First-principles data

a-InGaZnO4 cooled at a rate of 3 × 10¹² K/s, Zn atom (bonded to 4 O; 3.71 Å from the defect) at an O vacancy (charge 0; the missing O was bonded to 3 In and 1 Zn; nearest metals In at 1.4 Å, In at 2.0 Å, In at 2.7 Å, Zn at 2.7 Å and Ga at 3.1 Å) by r²SCAN (remark: such values missed their lab check; a learned potential made the glass; it may ionize in a larger cell) => ⁶⁷Zn quadrupolar coupling constant C_Q 17.1 MHz, EFG asymmetry parameter η 0.86